DFT results

When wurtzite-derived Mg$_2$PN$_3$ (+2% equibiaxial strain in (100), other strain components zero) is calculated with GGA-PBEsol, the energy relative to the unstrained cell is 9.175 meV/atom and the mean in-plane stress, positive in tension is 6.538 GPa. When monoclinic InSbSeTe$_2$ in C2/m, monoclinic ([010] axis strained uniaxially by +3%) is calculated with MACE-MPA-0+D3(BJ) (machine-learned potential), the energy relative to the unstrained cell is 3.416 meV/atom and the uniaxial stress, positive in tension is 1.215 GPa. We ran PET-MAD-S 1.6 (machine-learned potential) on trigonal Zn$_2$Hg$_2$SeTe$_3$ in P3m1, trigonal (under biaxial strain of -2.4% in the (10$\bar{1}$0) plane) and found that its energy relative to the unstrained cell is 8.365 meV/atom and its mean in-plane stress, positive in tension is -1.875 GPa. We ran Stillinger-Weber (force field) on wurtzite zinc selenide ([1$\bar{1}$00] axis strained uniaxially by +1%) and found that its energy relative to the unstrained cell is 0.527 meV/atom and its uniaxial stress, positive in tension is 0.755 GPa. We ran GGA-PBEsol on triclinic Zn$_2$Ge$_2$P$_2$SbAs in P1, triclinic (under biaxial strain of +1.6% in the (001) plane) and found that its energy relative to the unstrained cell is 3.692 meV/atom and its mean in-plane stress, positive in tension is 1.628 GPa. We ran PET-OMat-S (machine-learned potential) on hexagonal La$_2$PtPdP$_2$ in P$\bar{6}$m2, hexagonal (under biaxial strain of +1% in the (0001) plane) and found that its energy relative to the unstrained cell is 2.681 meV/atom and its mean in-plane stress, positive in tension is 2.019 GPa. We ran rVV10 on rhombohedral rubidium hexachlorozirconate in R$\bar{3}$, rhombohedral (under biaxial strain of +2.4% in the (11$\bar{2}$0) plane) and found that its energy relative to the unstrained cell is 3.349 meV/atom and its mean in-plane stress, positive in tension is 0.757 GPa. When β-tin ([100] axis strained uniaxially by -3.6%) is calculated with HSE (remark: doubtful), the energy relative to the unstrained cell is 6.923 meV/atom. When rhombohedral SnB$_2$TiS$_6$ in R$\bar{3}$, rhombohedral (under biaxial strain of +1% in the (0001) plane) is calculated with DFT-LDA, the energy relative to the unstrained cell is 1.237 meV/atom and the mean in-plane stress, positive in tension is 1.170 GPa. When tetragonal TiGeO$_4$ in I$\bar{4}$m2, tetragonal (under biaxial strain of -1% in the (001) plane) is calculated with GGA-PBEsol, the energy relative to the unstrained cell is 2.105 meV/atom and the mean in-plane stress, positive in tension is -2.986 GPa. When rhombohedral MoPd$_4$ in R$\bar{3}$m, rhombohedral (+1.5% equibiaxial strain in (0001), other strain components zero) is calculated with SevenNet-0 (machine-learned potential), the energy relative to the unstrained cell is 8.460 meV/atom and the mean in-plane stress, positive in tension is 5.591 GPa. We ran Stillinger-Weber (force field) on 15R-zinc sulphide in R3m, rhombohedral ([1$\bar{1}$00] axis strained uniaxially by -3%) and found that its energy relative to the unstrained cell is 4.082 meV/atom and its uniaxial stress, positive in tension is -2.349 GPa. We ran PET-OMAD-S (machine-learned potential) on rhombohedral KYS$_2$ in R$\bar{3}$m, rhombohedral (under biaxial strain of +2% in the (11$\bar{2}$0) plane) and found that its energy relative to the unstrained cell is 5.733 meV/atom and its mean in-plane stress, positive in tension is 1.789 GPa. When AlB2P2As in I-4m2 (+2% biaxial strain in the (001) plane) is calculated with SevenNet-l3i5 (machine-learned potential), the energy relative to the unstrained cell is 7.294 meV/atom and the mean in-plane stress, positive in tension is 3.897 GPa. We ran PET-OMAD-S (machine-learned potential) on LT-zirconium molybdate (ε = +2% along [010], all other strain components zero) and found that its energy relative to the unstrained cell is 1.380 meV/atom and its uniaxial stress, positive in tension is 1.128 GPa. We ran PET-MAD-S 1.6+D3(BJ) (machine-learned potential) on tetragonal Al$_3$NAs$_2$ in I$\bar{4}$m2, tetragonal (under biaxial strain of +4.5% in the (001) plane) and found that its energy relative to the unstrained cell is 29.57 meV/atom and its mean in-plane stress, positive in tension is 5.721 GPa.